Simulation summary

Within r2SCAN+rVV10, the (010) surface of Ti3Ru3Ni2Al2 [Amm2] (6.2 Å film) is found to have an E_surf of 2.63 J/m2.

AgAuHgO4 [P-1, No. 2] was studied in optB88-vdW (remark: doubtful: it includes the strain energy of another functional's geometry), where its ΔE_mix vs. I41/a Ag2HgO4 and I41/a Au2HgO4 equals -3.835 meV atom⁻¹.

A Zr-for-Hf substitution in TlCuHfS3 [Cmcm, No. 63] (substitution level 1/6) was studied in r²SCAN, where its a-axis length equals 3.709 angstrom, its lattice parameter b equals 14.24 angstrom, its lattice constant c equals 9.768 angstrom, its average of the 6 shortest interatomic distances from the doping site equals 2.597 angstrom and its relative change in volume per atom equals 0.196 %.

Cs2PdH2(001) surface [Pnnm, No. 58] (10.8 Å thin film) was studied in r²SCAN, where its CBM depth below vacuum equals 0.86 eV.

Within HSE, the (100) surface of BaRuIrGe2 [I-4m2] (8.5 Å film) is found to have a CBM depth below vacuum of 3.68 eV.

A H-for-N substitution in B1 zirconium nitride (substitution level 1/16) was studied in GGA-PBEsol, where its substitution energy equals 2.75 eV.

Within HISS, an atomically thin sheet of CoSb2O3Br2 [P-1, No. 2] (2 layers thick) (remark: not the ground state) is found to have a CBM depth below vacuum of 3.37 eV.

Within sX-LDA, the (100) surface of Ca2SnS4 [Pbam] (17.6 Å film) is found to have an ionisation energy of 5.96 eV.